Relaxed structures from a DFT study of interstitial B at the Lomer edge dislocation in C (Fd-3m)

They can include metastable forms and reference structures, such as a clean host or a free molecule. Learned potentials proposed many of the starting structures, and made any amorphous part.

The defect in the dipole's cell (BC560, charge -1), relaxed in r2SCAN:
561
Lattice="12.608 -12.6352 -1.2587 12.6073 12.6352 1.2585 0 0 10.0687" pbc="T T T"
C 12.615 -11.273 -0.005
C 13.986 -10.376 -0.004
C 11.472 -10.341 -0.005
C 12.908 -7.665 -0.002
C 15.45 -7.676 -0.004
C 7.972 -7.58 0.001
C 10.431 -7.641 -0.001
C 9.219 -6.75 0
C 11.681 -6.763 -0.001
C 14.189 -6.763 -0.002
C 16.759 -6.764 -0.006
C 5.485 -4.236 0
C 7.959 -4.237 0
C 10.386 -4.137 0.001
C 12.844 -4.068 0.002
C 20.771 -4.076 -0.017
C 15.392 -4.018 0.005
C 18.074 -3.961 -0.017
C 6.721 -3.437 -0.001
C 4.317 -3.307 -0.001
C 9.125 -3.308 0
C 11.535 -3.189 0.002
C 14.022 -3.134 0.005
C 19.614 -3.143 -0.044
C 16.584 -3.037 0.013
C 5.922 -0.849 -0.002
C 7.515 -0.849 -0.001
C 1.002 -0.471 -0.005
C 3.505 -0.543 -0.003
C 9.926 -0.542 0
C 12.417 -0.459 0.004
C 14.902 -0.382 0.013
C 23.7 -0.428 -0.009
C 21.139 -0.327 -0.02
C 17.29 -0.147 0.077
C 19.646 -2.069 1.048
C 16.759 -5.83 1.249
C 19.353 -5.843 1.248
C 18.055 -4.875 1.241
C 22.184 -2.193 1.241
C 23.57 -1.319 1.249
C 21.006 -1.236 1.212
C 6.735 5.852 1.25
C 10.704 8.584 1.249
C 9.512 9.517 1.244
C 12.477 -12.161 1.253
C 14.069 -9.48 1.255
C 11.56 -9.448 1.255
C 12.867 -8.562 1.256
C 15.417 -8.59 1.254
C 10.395 -8.513 1.257
C 6.722 -5.908 1.26
C 9.218 -5.902 1.259
C 11.679 -5.879 1.259
C 14.186 -5.855 1.258
C 5.472 -5.072 1.259
C 7.972 -5.073 1.259
C 10.427 -5.008 1.26
C 12.896 -4.965 1.26
C 15.437 -4.929 1.258
C 6.719 -2.627 1.258
C 4.382 -2.44 1.257
C 9.055 -2.441 1.259
C 11.434 -2.294 1.261
C 13.903 -2.235 1.265
C 16.436 -2.115 1.269
C 5.636 -1.676 1.257
C 7.8 -1.677 1.258
C 3.325 -1.433 1.256
C 10.107 -1.432 1.26
C 12.556 -1.352 1.263
C 15.033 -1.292 1.268
C 17.379 -1.009 1.274
C 5.172 1.194 1.255
C 8.265 1.192 1.257
C 2.541 1.315 1.254
C 10.889 1.317 1.26
C 13.408 1.381 1.267
C 22.745 1.425 1.251
C 15.845 1.492 1.289
C 20.399 1.644 1.255
C 18.215 1.683 1.271
C 6.72 2.079 1.255
C 3.98 2.192 1.254
C 9.46 2.187 1.257
C 12.053 2.262 1.261
C 14.543 2.331 1.276
C 21.667 2.417 1.255
C 16.953 2.454 1.272
C 19.319 2.611 1.26
C 5.433 4.917 1.252
C 8.025 4.905 1.252
C 10.613 4.942 1.254
C 13.141 4.973 1.259
C 15.613 5.006 1.262
C 18.075 5.061 1.262
C 9.32 5.84 1.25
C 11.872 5.862 1.255
C 14.368 5.878 1.259
C 16.83 5.891 1.26
C 19.328 5.892 1.26
C 15.666 8.5 1.257
C 13.216 8.561 1.254
C 14.515 9.443 1.255
C 12.035 9.48 1.251
C 19.365 -2.935 2.432
C 12.614 -11.273 2.512
C 13.986 -10.375 2.513
C 11.471 -10.34 2.512
C 12.908 -7.665 2.515
C 15.45 -7.675 2.512
C 7.972 -7.581 2.519
C 10.431 -7.642 2.516
C 9.219 -6.751 2.518
C 11.681 -6.763 2.517
C 14.188 -6.763 2.515
C 16.759 -6.76 2.509
C 5.484 -4.235 2.518
C 7.959 -4.237 2.518
C 10.388 -4.137 2.519
C 12.849 -4.068 2.521
C 15.397 -4.014 2.516
C 20.678 -3.963 2.485
C 18.026 -3.911 2.471
C 6.721 -3.436 2.517
C 4.315 -3.307 2.516
C 9.126 -3.308 2.518
C 11.539 -3.19 2.52
C 14.032 -3.136 2.52
C 22.057 -3.093 2.5
C 16.612 -3.046 2.505
C 5.922 -0.848 2.516
C 7.516 -0.849 2.517
C 0.996 -0.47 2.513
C 3.503 -0.543 2.514
C 9.93 -0.542 2.518
C 12.428 -0.461 2.523
C 14.937 -0.393 2.534
C 23.683 -0.427 2.508
C 17.49 -0.271 2.52
C 21.077 -0.334 2.493
C 5.003 0.315 2.514
C 8.434 0.313 2.516
C 2.401 0.43 2.513
C 11.03 0.431 2.52
C 13.549 0.489 2.526
C 22.567 0.536 2.506
C 18.484 0.839 2.515
C 20.113 0.811 2.504
C 6.722 3.006 2.513
C 4.046 3.099 2.513
C 9.397 3.092 2.515
C 11.975 3.156 2.52
C 14.467 3.212 2.529
C 16.903 3.311 2.527
C 21.736 3.288 2.514
C 19.324 3.42 2.519
C 5.413 3.983 2.512
C 8.036 3.974 2.513
C 10.639 4.033 2.516
C 13.175 4.082 2.523
C 15.642 4.14 2.524
C 18.085 4.225 2.522
C 20.566 4.218 2.518
C 16.833 6.737 2.519
C 9.332 6.76 2.518
C 11.88 6.767 2.515
C 14.375 6.758 2.518
C 15.625 7.63 2.517
C 8.078 7.694 2.51
C 10.641 7.678 2.512
C 13.162 7.665 2.515
C 14.603 10.338 2.514
C 12.118 10.38 2.51
C 13.471 11.275 2.512
C 16.022 0.606 2.56
C 19.355 -2.049 3.725
C 12.475 -12.16 3.769
C 14.069 -9.479 3.772
C 11.56 -9.448 3.772
C 12.868 -8.562 3.773
C 15.417 -8.589 3.771
C 10.394 -8.514 3.775
C 6.722 -5.908 3.777
C 9.218 -5.903 3.777
C 11.68 -5.879 3.776
C 14.187 -5.854 3.775
C 16.758 -5.825 3.764
C 19.339 -5.825 3.759
C 5.471 -5.072 3.777
C 7.972 -5.073 3.777
C 10.428 -5.008 3.777
C 12.898 -4.965 3.777
C 15.44 -4.928 3.773
C 18.045 -4.864 3.754
C 6.72 -2.627 3.775
C 4.38 -2.439 3.774
C 9.06 -2.441 3.776
C 11.451 -2.296 3.779
C 13.953 -2.242 3.781
C 16.558 -2.165 3.777
C 22.104 -2.189 3.76
C 5.636 -1.676 3.775
C 7.803 -1.677 3.775
C 3.321 -1.432 3.773
C 10.116 -1.432 3.777
C 12.58 -1.352 3.78
C 15.103 -1.288 3.784
C 23.539 -1.311 3.766
C 17.72 -1.158 3.768
C 20.903 -1.196 3.754
C 5.171 1.195 3.772
C 8.266 1.192 3.774
C 2.54 1.316 3.772
C 10.893 1.316 3.777
C 13.417 1.377 3.784
C 22.741 1.425 3.768
C 15.87 1.467 3.797
C 20.403 1.648 3.77
C 18.223 1.666 3.778
C 6.72 2.08 3.772
C 3.98 2.193 3.772
C 9.46 2.187 3.775
C 12.056 2.26 3.779
C 14.552 2.322 3.793
C 16.964 2.443 3.785
C 21.668 2.419 3.771
C 19.32 2.607 3.775
C 5.432 4.92 3.769
C 8.023 4.909 3.77
C 10.612 4.943 3.775
C 13.141 4.974 3.779
C 15.614 5.006 3.781
C 18.076 5.059 3.78
C 9.318 5.845 3.772
C 6.731 5.859 3.766
C 11.871 5.863 3.775
C 14.368 5.878 3.778
C 16.831 5.89 3.779
C 19.329 5.892 3.778
C 15.662 8.5 3.775
C 10.67 8.596 3.768
C 13.204 8.563 3.773
C 14.508 9.444 3.773
C 12.015 9.485 3.77
C 12.615 -11.273 5.028
C 13.986 -10.375 5.03
C 11.472 -10.34 5.029
C 12.909 -7.665 5.033
C 15.451 -7.673 5.03
C 7.972 -7.582 5.036
C 10.431 -7.642 5.034
C 9.218 -6.751 5.035
C 11.682 -6.763 5.034
C 14.19 -6.762 5.033
C 16.76 -6.758 5.028
C 5.484 -4.235 5.034
C 7.96 -4.236 5.035
C 10.392 -4.136 5.035
C 12.856 -4.067 5.036
C 15.407 -4.018 5.036
C 20.666 -3.97 5.011
C 18.028 -3.942 5.023
C 6.722 -3.436 5.034
C 4.314 -3.306 5.033
C 9.129 -3.308 5.035
C 11.546 -3.19 5.036
C 14.049 -3.139 5.038
C 16.64 -3.066 5.037
C 22.037 -3.092 5.017
C 19.349 -2.981 5.005
C 5.922 -0.848 5.033
C 7.517 -0.849 5.033
C 0.993 -0.47 5.029
C 3.502 -0.543 5.031
C 9.935 -0.544 5.035
C 12.441 -0.465 5.038
C 14.968 -0.409 5.043
C 23.676 -0.427 5.025
C 17.574 -0.302 5.05
C 21.066 -0.322 5.021
C 5.003 0.315 5.031
C 8.435 0.313 5.033
C 2.4 0.43 5.03
C 11.036 0.43 5.035
C 13.561 0.486 5.04
C 22.564 0.539 5.025
C 16.063 0.569 5.048
C 18.509 0.841 5.042
C 20.12 0.826 5.034
C 6.721 3.007 5.029
C 4.046 3.1 5.03
C 9.397 3.092 5.032
C 11.977 3.155 5.036
C 14.472 3.206 5.043
C 16.908 3.304 5.042
C 21.736 3.286 5.033
C 19.325 3.415 5.038
C 5.412 3.985 5.028
C 8.035 3.977 5.029
C 10.64 4.033 5.032
C 13.177 4.079 5.038
C 15.645 4.136 5.04
C 18.086 4.222 5.039
C 20.566 4.215 5.036
C 16.833 6.737 5.036
C 9.314 6.783 5.022
C 11.873 6.771 5.03
C 14.372 6.76 5.034
C 15.623 7.63 5.034
C 8.036 7.742 5.012
C 10.626 7.687 5.025
C 13.156 7.667 5.031
C 14.595 10.338 5.031
C 12.093 10.381 5.027
C 13.461 11.277 5.029
C 12.479 -12.161 6.285
C 14.07 -9.48 6.288
C 11.561 -9.448 6.289
C 12.868 -8.562 6.29
C 15.418 -8.589 6.288
C 10.395 -8.514 6.293
C 6.722 -5.908 6.294
C 9.219 -5.902 6.293
C 11.681 -5.879 6.293
C 14.189 -5.853 6.294
C 16.761 -5.829 6.291
C 19.345 -5.836 6.282
C 5.472 -5.072 6.293
C 7.973 -5.073 6.293
C 10.429 -5.008 6.293
C 12.901 -4.965 6.294
C 15.445 -4.927 6.296
C 18.05 -4.873 6.29
C 6.721 -2.627 6.292
C 4.381 -2.439 6.291
C 9.061 -2.441 6.293
C 11.453 -2.296 6.294
C 13.957 -2.244 6.298
C 16.563 -2.166 6.307
C 22.115 -2.193 6.276
C 19.393 -2.077 6.285
C 5.637 -1.676 6.291
C 7.804 -1.677 6.292
C 3.322 -1.432 6.289
C 10.117 -1.433 6.293
C 12.583 -1.353 6.296
C 15.108 -1.291 6.301
C 23.544 -1.312 6.281
C 17.724 -1.163 6.33
C 20.914 -1.203 6.278
C 5.172 1.195 6.289
C 8.267 1.192 6.29
C 2.541 1.316 6.288
C 10.895 1.315 6.293
C 13.422 1.373 6.297
C 22.744 1.425 6.287
C 15.888 1.451 6.303
C 20.406 1.647 6.3
C 18.228 1.664 6.305
C 6.72 2.081 6.288
C 3.98 2.193 6.288
C 9.461 2.187 6.29
C 12.059 2.259 6.293
C 14.56 2.313 6.298
C 16.969 2.438 6.301
C 21.669 2.418 6.294
C 19.323 2.605 6.302
C 5.431 4.922 6.285
C 8.021 4.913 6.283
C 10.61 4.946 6.285
C 13.14 4.974 6.292
C 15.614 5.005 6.295
C 18.076 5.058 6.296
C 6.727 5.864 6.282
C 9.312 5.852 6.28
C 11.869 5.864 6.287
C 14.368 5.878 6.292
C 16.831 5.89 6.294
C 19.329 5.891 6.294
C 15.66 8.501 6.291
C 10.661 8.598 6.281
C 13.2 8.564 6.287
C 14.505 9.444 6.289
C 12.007 9.486 6.284
C 12.616 -11.273 7.546
C 13.987 -10.376 7.547
C 11.473 -10.34 7.546
C 12.909 -7.665 7.549
C 15.45 -7.676 7.548
C 16.76 -6.763 7.547
C 20.704 -4.008 7.513
C 4.316 -3.307 7.549
C 22.078 -3.105 7.529
C 19.444 -3.015 7.529
C 5.923 -0.848 7.549
C 7.517 -0.849 7.55
C 0.998 -0.47 7.545
C 3.504 -0.543 7.547
C 23.69 -0.428 7.541
C 21.094 -0.337 7.543
C 5.003 0.315 7.548
C 8.435 0.313 7.549
C 2.402 0.429 7.546
C 22.572 0.535 7.543
C 6.721 3.006 7.545
C 4.046 3.099 7.546
C 9.397 3.092 7.546
C 11.976 3.155 7.549
C 5.412 3.984 7.545
C 8.035 3.976 7.543
C 10.64 4.033 7.545
C 13.176 4.079 7.549
C 9.321 6.772 7.532
C 11.875 6.769 7.542
C 14.373 6.759 7.549
C 15.624 7.63 7.549
C 8.053 7.717 7.526
C 10.631 7.682 7.537
C 13.158 7.666 7.545
C 14.597 10.338 7.547
C 12.096 10.38 7.542
C 13.462 11.276 7.545
C 7.972 -7.581 7.553
C 10.431 -7.641 7.551
C 9.219 -6.751 7.552
C 11.682 -6.763 7.551
C 14.19 -6.763 7.55
C 5.484 -4.235 7.551
C 7.96 -4.237 7.551
C 10.39 -4.136 7.552
C 12.854 -4.067 7.553
C 15.408 -4.013 7.56
C 18.051 -3.934 7.565
C 6.722 -3.436 7.551
C 9.127 -3.308 7.551
C 11.543 -3.19 7.553
C 14.041 -3.136 7.557
C 16.633 -3.043 7.575
C 9.933 -0.543 7.551
C 12.434 -0.463 7.553
C 14.95 -0.404 7.559
C 17.517 -0.276 7.601
C 11.033 0.43 7.551
C 13.556 0.487 7.555
C 16.052 0.575 7.561
C 18.494 0.836 7.575
C 20.12 0.807 7.566
C 14.471 3.207 7.552
C 16.906 3.307 7.557
C 21.735 3.287 7.553
C 19.324 3.417 7.558
C 15.644 4.137 7.553
C 18.085 4.223 7.555
C 20.565 4.216 7.554
C 16.833 6.737 7.551
C 12.481 -12.162 8.804
C 14.069 -9.48 8.806
C 11.56 -9.448 8.806
C 12.868 -8.563 8.807
C 15.417 -8.591 8.806
C 10.395 -8.513 8.809
C 6.722 -5.908 8.811
C 9.218 -5.902 8.81
C 11.68 -5.879 8.809
C 14.188 -5.854 8.809
C 19.357 -5.85 8.798
C 16.761 -5.833 8.806
C 5.472 -5.072 8.81
C 7.972 -5.073 8.81
C 10.428 -5.008 8.81
C 12.898 -4.965 8.811
C 15.441 -4.929 8.812
C 18.06 -4.883 8.804
C 6.72 -2.627 8.809
C 4.383 -2.44 8.808
C 9.057 -2.441 8.81
C 11.44 -2.294 8.811
C 13.92 -2.237 8.816
C 19.757 -2.218 8.791
C 22.216 -2.199 8.792
C 16.453 -2.126 8.847
C 5.637 -1.676 8.808
C 7.802 -1.677 8.809
C 3.326 -1.433 8.806
C 10.111 -1.432 8.81
C 12.565 -1.352 8.813
C 15.056 -1.288 8.822
C 21.048 -1.257 8.792
C 23.582 -1.322 8.798
C 5.172 1.194 8.806
C 8.265 1.192 8.807
C 2.541 1.316 8.805
C 10.89 1.317 8.809
C 13.411 1.379 8.812
C 22.747 1.426 8.803
C 15.855 1.481 8.818
C 20.399 1.642 8.818
C 18.216 1.673 8.826
C 6.72 2.08 8.805
C 3.98 2.192 8.805
C 9.46 2.187 8.806
C 12.054 2.261 8.809
C 14.547 2.325 8.808
C 16.956 2.448 8.818
C 21.667 2.416 8.811
C 19.318 2.606 8.819
C 5.433 4.917 8.803
C 8.025 4.905 8.8
C 10.613 4.941 8.8
C 13.142 4.972 8.807
C 15.613 5.005 8.811
C 18.075 5.06 8.812
C 9.321 5.84 8.794
C 6.733 5.854 8.8
C 11.872 5.862 8.802
C 14.369 5.877 8.808
C 16.83 5.891 8.811
C 19.328 5.892 8.811
C 15.664 8.5 8.807
C 10.681 8.589 8.792
C 13.208 8.562 8.803
C 14.511 9.444 8.805
C 12.022 9.482 8.799
C 17.49 -1.037 8.953
B 18.781 -1.526 9.679
C 9.335 6.755 10.046
C 8.085 7.682 10.04
C 5.003 0.315 10.065
C 8.433 0.313 10.067
C 2.402 0.429 10.064
C 11.027 0.431 10.069
C 13.538 0.491 10.075
C 22.579 0.535 10.056
C 15.976 0.641 10.095
C 20.124 0.799 10.07
C 18.44 0.853 10.091
C 6.722 3.005 10.063
C 4.046 3.098 10.064
C 9.397 3.091 10.065
C 11.975 3.155 10.068
C 14.468 3.211 10.074
C 16.902 3.312 10.076
C 21.735 3.287 10.068
C 19.323 3.421 10.073
C 5.413 3.982 10.063
C 8.037 3.973 10.062
C 10.64 4.032 10.064
C 13.175 4.08 10.069
C 15.641 4.14 10.072
C 18.084 4.226 10.072
C 20.565 4.218 10.07
C 16.833 6.737 10.069
C 11.882 6.766 10.06
C 14.375 6.758 10.066
C 15.626 7.63 10.067
C 10.644 7.676 10.054
C 13.163 7.665 10.063
C 14.606 10.338 10.064
C 12.127 10.379 10.059
C 13.475 11.274 10.062
